Calculated properties

Calculations on a surface Mo atom (bonded to 10 Mo, and to Si of the adsorbate; level with the adsorbate-free surface's top heavy atom; one of 2 alike) beside reacted SiCl4 (split into ClSi (on Mo) and 3 × Cl (on Mo)) on clean Mo(110) (adsorbed at a surface density of 0.89 × 10¹⁴ per cm²) with r2SCAN+rVV10 (remark: other products may be lower) yield a minimum Mo–Mo bond length of 2.63 Å, a Mo-Mo bond length (max) of 3.22 Å and a Mo(surface)-Si(adsorbate) bond distance of 2.45 Å.
Calculations on an In atom (bonded to 5 O; to 6 O without the defect; 2.74 Å from the defect) at an O vacancy holding one H (charge -1; as H on metal; the missing O was bonded to 4 In; nearest metals In at 1.9 Å, In at 2.0 Å, In at 2.5 Å, In at 2.7 Å and Ga at 3.6 Å) in low-density non-crystalline InGaZnO4 (mass density 5.53 g/cm³) with HSE06 on r2SCAN geometries (remark: such values missed their lab check, which had only other elements; a learned potential made the glass; metals trap two of the electrons, and in HSE06 such forms are almost never as stable as charge +1; includes a lasting rearrangement of the glass) yield a QCC C_Q for In-115 of 234 MHz.
With r²SCAN, we obtain for an O atom (bonded to 2 In and 1 Ga; to 3 In and 1 Ga without the defect; 2.10 Å from the defect) at an O vacancy (charge 0; the missing O was bonded to 2 In, 1 Ga and 1 Zn; nearest metals Ga at 1.3 Å, In at 2.0 Å, In at 2.4 Å, Zn at 2.5 Å and In at 3.5 Å) in non-crystalline In–Ga–Zn oxide with [In]:[Ga]:[Zn] = 4:1:1 (remark: such values missed their lab check; a learned potential made the glass) an oxygen-17 quadrupolar coupling C_Q of 4.92 MHz and an EFG asymmetry parameter η of 0.28.
Calculations on HfCl4 adsorbed on a full inhibitor layer of butanethiol (bound by BuSH + OH* → C4H9S* + H2O; 4.1 per nm²) on amorphous MoO3 with 4.1 OH per nm² (a model of molybdenum's native oxide) (1.46 nm² cell) with transition-state theory on optB88-vdW//r2SCAN+rVV10 (remark: not checked against measurements; one patch of a glass that a learned potential made; with estimated vibrations) yield an Arrhenius activation energy for molecular desorption (250 °C) of 0.68 eV, a log10 of the first-order rate constant for molecular desorption in s⁻¹ at 150 °C of 9.7, a log10 of the first-order rate constant for molecular desorption in s⁻¹ at 250 °C of 11.3 and a log10 of the first-order rate constant for molecular desorption in s⁻¹ at 350 °C of 12.3.
Calculations on D023-Ga3Zr (space group No. 139) (r²SCAN geometry) with r²SCAN yield a (ρ₀λ)_a, constant mean free path of 15.1 ×10⁻¹⁶ Ω m², a ρ₀λ product along c (constant mean free path approximation) of 32.0 ×10⁻¹⁶ Ω m² and a ρ_0λ from the directionally averaged conductivity in the constant-mean-free-path approximation of 18.4 ×10⁻¹⁶ Ω m².
With r2SCAN+rVV10, we obtain for a t-HfO2 (001) slab in vacuum (P42/nmc, 6 cation layers) (symmetry-constrained bare slab at +3% biaxial strain, indexed to a 3.6 × 3.6 × 5.2 Å cell) (remark: not checked against measurements; keeps its phase only while its symmetry is held) a mean QTAIM charge of the cations in cation plane 1 from the surface (top and bottom averaged) of 2.60 e, a mean QTAIM charge of the cations in cation plane 2 from the surface (top and bottom averaged) of 2.66 e and a mean QTAIM charge of the cations in cation plane 3 from the surface (top and bottom averaged) of 2.67 e.
Calculations on (Zn, Si) co-doped layered hexagonal AlN with 8.33% Zn and 8.33% Si on the cation sites, layers held flat (epitaxially strained to the (0001) plane of the wurtzite phase at -2% biaxial strain, single Al40Zn4Si4N48 SQS) with r2SCAN+rVV10 yield a volume per cation site of 18.58 Å3, a c/a axial ratio of 1.529 and an average biaxial film stress σ_f (compressive negative) of -45.1 GPa.
Calculations on an Y dopant on a Hf site in monoclinic hafnium zirconium oxide (HfZrO4) (space group No. 4) (ordered alloy) with DD-RSH-CAM (remark: this method missed its lab check) yield a highest thermodynamically stable charge state of 1 e and a lower limit of the stable charge states of -1 e.
With HISS, we obtain for a Zn dopant on an Al site in wurtzite AlN (space group No. 186) (spin-polarized, total moment 2 μB at charge state +1 and 1 μB at charge state 0) (remark: such values missed their lab check) a photon energy of vertical emission on electron capture at charge +1, if radiative of 5.30 eV and a vertical photoionization energy for hole emission from charge state +1 of 1.31 eV.
Calculations on the gas-phase dissociative ionization e⁻ + TeH(NMe2) → TeH + NMe2⁺ + 2 e⁻ with ωB97M-V//ωB97X-D3(BJ) (remark: not checked against measurements; a ground state's spin is unsure; the ion is taken intact, though it has a lower isomer) yield a thermochemical reaction threshold ΔE(0 K) of 10.43 eV.
Calculations on vacancy-compensated Zn-substituted B1-Al0.75Sc0.25N (dopant cation fraction 12.5%, 4.17% of N sites empty) (no applied stress, one SQS realization with cell contents Al30Sc12Zn6N46) with r2SCAN+rVV10 yield an Al effective coordination number of 5.6, a mean bond length around Al of 2.046 Å, a Sc effective coordination number of 5.8, a mean bond length around Sc of 2.165 Å, a Zn effective coordination number of 5.0 and a mean bond length around Zn of 2.119 Å.
Calculations on N2* → 2 N* on Ni/Si-terminated NiSi(111) with harmonic transition-state theory on RPBE//rev-vdW-DF2 (remark: the reactant is unbound in this method, so this means little) yield a log₁₀ of the forward rate constant k_f (s⁻¹) at 200 °C of 2.7, a log₁₀ of the forward rate constant k_f (s⁻¹) at 300 °C of 4.5 and a log₁₀ of the forward rate constant k_f (s⁻¹) at 400 °C of 5.9.
Calculations on an O₂Si≡Si• centre near the SiO2/Si(001) interface, model 2 (0.9 Å into the amorphous SiO2 from interface 1, total charge 0, reaction: Si-H + H2O → Si-OH + H2) with r2SCAN + harmonic transition-state theory (remark: one path at one site in one model; the products have a lower arrangement; only H's modes are counted; no tunnelling; not checked against measurements) yield a kinetic isotope effect on the reverse rate constant, k_H/k_D, at 125 °C of 2.4 and a kinetic isotope effect on the reverse rate constant, k_H/k_D, at 400 °C of 2.1.
With harmonic transition-state theory on RPBE//rev-vdW-DF2, we obtain for the reaction Mo(N(CH3)2)4* + H* → Mo(N(CH3)2)3* + HN(CH3)2* on Si-terminated tetragonal MoSi2(112) (remark: the path may rise further; only an estimate, as no saddle converged) a log₁₀(k_1/s⁻¹), forward step, per site with θ = 1 for each adsorbed reactant, T = 200 °C of -4.0, a log₁₀(k_1/s⁻¹), forward step, per site with θ = 1 for each adsorbed reactant, T = 300 °C of -1.5, a log₁₀(k_1/s⁻¹), forward step, per site with θ = 1 for each adsorbed reactant, T = 400 °C of 0.3 and a log10 of the reverse reaction rate per site in s⁻¹ at unit coverages and 300 °C of -22.1.
Calculations on the elementary step H2O* + I* → HI* + OH* on Al/Co-terminated CoAl(110) with rev-vdW-DF2 (remark: not checked against measurements) yield a ΔE_r (each adsorbed species calculated separately) of 1.10 eV.
Calculations on gaseous Cr(OH)2 (name: dihydroxochromium) with ωB97M-V//ωB97X-D3(BJ) (remark: spin-contaminated) yield an energy of the relaxed anion relative to the anion at the neutral geometry of -0.28 eV.
Calculations on trigonal intermetallic Pd2In3 (space group No. 164) (r²SCAN geometry) with r2SCAN + SOC + Boltzmann transport with a constant mean free path (remark: not checked against measurements) yield a three-axis-averaged transverse orbital Δρ/ρ(0) at Bℓ = 100 T nm (ℓ the mean free path) of 1.0 %, a three-axis-averaged transverse orbital Δρ/ρ(0) at Bℓ = 1000 T nm (ℓ the mean free path) of 34 %, an orbital Δρ/ρ (B ∥ I, three-axis average, Bℓ = 100 T nm) of 0.47 % and an orbital Δρ/ρ (B ∥ I, three-axis average, Bℓ = 1000 T nm) of 11 %.
With LDA, we obtain for wurtzite GaN with 25% Sc on the cation sublattice ((0001) film, -3% biaxial strain, one Ga36Sc12N48 SQS, single-domain) (remark: the same calculation in r2SCAN+rVV10 missed its lab check) an effective d33 of a film clamped by its substrate, along the film normal of 2.17 pm/V.
Calculations on interstitial H near the interface of amorphous SiO2 on amorphous InGaZnO4 (1.0 Å into the amorphous InGaZnO4 from interface 1, bonded to 1 O at charge +1, bonded to 2 Ga at charge -1) with r²SCAN (remark: one site in one model; shallow levels aren't counted) yield a stable charge state across the a-InGaZnO4 band gap of 1 e.
With LC-ωPBE-D3(BJ)/SMD//B3LYP-D4, we obtain for aqueous Si–N bond cleavage in Si(NHSiH3)2(OH)-NHSiH3 (Si3N4 cluster model) by H2O with the assistance of H2SO4 (microsolvated by 3 additional H2O, c(preassociated etchant) = 1 mol/L, associative path) (remark: this method missed its lab check) a reactant-complex free energy at 25 °C, referenced to the free reactants of 11.5 kJ/mol, a Gibbs free energy of the first transition state (Si-O bond formation) relative to the separated reactants at 25 °C of 31.5 kJ/mol, a G(first intermediate, adduct) − G(separated reactants) at 25 °C of 14.9 kJ/mol, a ΔG‡(TS2, H transfer) measured from the separated reactants at 25 °C of 25.5 kJ/mol, a Gibbs free energy of the second intermediate (adduct) relative to the separated reactants at 25 °C of 17.8 kJ/mol and a free energy of the third transition state (2 hydrogen transfers) relative to the isolated reactants at 25 °C of 25.6 kJ/mol.
Calculations on CH3NC(C)O on the (10-11) surface of ruthenium with rev-vdW-DF2 yield a q_ads (Bader) of -1.01 e, a ΔΦ_ads at an area of 0.93 nm² per adsorbate of 0.14 eV and an upper end of the adsorbate's harmonic vibrational spectrum of 3008 1/cm.
Calculations on Cl2 adsorbed at the bare (110) facet of NiAl (coverage 1.08 per nm², reacted: split into 2 × Cl (on Al and Ni), 1 Cl-Cl bond opened) with vdW-DF2 yield a shortest Cl_ads–Al_surf bond distance of 2.20 Å.
With dielectric-dependent range-separated hybrid r2SCAN, we obtain for 4% biaxially tensile-strained free-standing ML 2H-WSe2 containing one W_Se defect (remark: such values missed their lab check) an E(0/−1) - E_VBM of 1.64 eV, an E_CBM - E(0/−1) of 0.31 eV and a CTL (0/-1) w.r.t. vacuum of -4.21 eV.
Calculations on the gas-phase reaction HfCl3(OEt) → HfHCl3 + MeCHO with transition-state theory on PBE0-D3(BJ) (remark: not checked against measurements; the saddle lies below the separated products) yield a log10 of the high-pressure-limit unimolecular rate constant k∞ in s⁻¹ at 200 °C of -11.4, a log10 of the high-pressure-limit unimolecular rate constant k∞ in s⁻¹ at 300 °C of -6.8 and a log10 of the high-pressure-limit unimolecular rate constant k∞ in s⁻¹ at 400 °C of -3.7.